Simulation summary

Q: What does DFT (r2SCAN) give for cleavage through a sheet of Sb on Si sites in the (111) plane of CoSi2 (Fm-3m) (fluorite-type structure, 2.05 Sb per nm² or 1 per 4 primitive cells of the plane, neutral cell, cut between atomic planes 1.53 Å apart, with Si outermost on both sides) (remark: not checked against measurements)?
A: The change in rigid work of separation per Sb atom relative to the pure crystal is -1.69 eV, the critical cleavage stress σc for rigid separation is 26.2 GPa and the relative change in cohesive strength (peak traction) vs. the pure crystal is -14.7 %.